MnAl<sub>2</sub>Te<sub>4</sub> in I-42m, +2.25% shear strain between [001] and [110]
functional: PET-OMat-S (machine-learned potential)
highest Gamma-point phonon wavenumber of the calculated cell: 354.8 1/cm
strain energy E<sub>s</sub>: 0.878 meV/atom
σ<sub>shear</sub>: 0.393 GPa

ordered Cd<sub>0.75</sub>Hg<sub>0.25</sub>Se in P-43m
functional: r²SCAN
highest Gamma-point phonon wavenumber of the calculated cell: 180.7 1/cm
ΔH<sub>mix</sub> relative to CdSe (F-43m) and HgSe (F-43m): 3.444 meV/atom

In<sub>2</sub>Ga<sub>2</sub>Te<sub>5</sub>S in Cm
functional: rVV10
highest Gamma-point phonon wavenumber of the calculated cell: 229.2 1/cm
ΔH<sub>mix</sub> relative to InGaS<sub>3</sub> (Cmc21) and InGaTe<sub>3</sub> (Cmc21): 39.48 meV/atom

Sb<sub>2</sub>Te<sub>2</sub>S in C2/m
functional: r²SCAN+D3(BJ)
highest Gamma-point phonon wavenumber of the calculated cell: 209.1 1/cm

Na<sub>3</sub>TaO<sub>4</sub> (sodium orthotantalate) in C2/m
functional: r²SCAN
highest Gamma-point phonon wavenumber of the calculated cell: 722.6 1/cm

CsRbLi<sub>2</sub>Br<sub>2</sub>Cl<sub>2</sub> in Amm2
functional: PBEsol
highest Gamma-point phonon wavenumber of the calculated cell: 351.6 1/cm

ScAlF<sub>6</sub> in R-3
functional: PBEsol
highest Gamma-point phonon wavenumber of the calculated cell: 676.3 1/cm
ΔH<sub>mix</sub> relative to AlF<sub>3</sub> (R-3c) and ScF<sub>3</sub> (R-3c): -5.992 meV/atom

ordered SrSb<sub>2.5</sub>As<sub>0.5</sub> in Cm
functional: r²SCAN
highest Gamma-point phonon wavenumber of the calculated cell: 202.3 1/cm
ΔH<sub>mix</sub> relative to SrSb<sub>3</sub> (C2/m) and SrAs<sub>3</sub> (C2/m): 12.99 meV/atom

Tl<sub>2</sub>ZrCl<sub>4</sub>IBr in Cm
functional: r²SCAN
highest Gamma-point phonon wavenumber of the calculated cell: 307.3 1/cm
ΔH<sub>mix</sub> relative to Tl<sub>2</sub>ZrCl<sub>4</sub>Br<sub>2</sub> (C2/m) and Tl<sub>2</sub>ZrCl<sub>4</sub>I<sub>2</sub> (C2/m): 2.549 meV/atom

BaZn<sub>2</sub>GaSn in Fmm2
functional: PET-OMat-S (machine-learned potential)
highest Gamma-point phonon wavenumber of the calculated cell: 165.7 1/cm

La<sub>2</sub>Se<sub>2</sub>S in R-3m
functional: r²SCAN+D3(BJ)
highest Gamma-point phonon wavenumber of the calculated cell: 227.9 1/cm

PbHfO3 in C2/m
functional: r²SCAN
highest Gamma-point phonon wavenumber of the calculated cell: 632.5 1/cm

BaSr<sub>3</sub>Zn<sub>4</sub>O<sub>8</sub> in Pm
functional: r²SCAN
highest Gamma-point phonon wavenumber of the calculated cell: 666.2 1/cm
ΔH<sub>mix</sub> relative to SrZnO<sub>2</sub> (Pnma) and BaZnO<sub>2</sub> (Pnma): 9.304 meV/atom

NiPdZn<sub>2</sub>As<sub>2</sub> in P-4m2
functional: MACE-MPA-0 (machine-learned potential)
highest Gamma-point phonon wavenumber of the calculated cell: 191.0 1/cm

SrMgSi in F-43m
functional: PBEsol
highest Gamma-point phonon wavenumber of the calculated cell: 252.5 1/cm
ΔH<sub>mix</sub> relative to Mg<sub>2</sub>Si (Fm-3m) and Sr<sub>2</sub>Si (Fm-3m): -26.01 meV/atom

CaCuZn<sub>2</sub>Sn in Fmm2
functional: PET-OMAD-S (machine-learned potential)
highest Gamma-point phonon wavenumber of the calculated cell: 215.9 1/cm